Calculated properties

manganous pyrophosphate (space group No. 12), started as C2/m
functional: DFT (LDA)
shortest interatomic distance involving Mn: 2.078 angstrom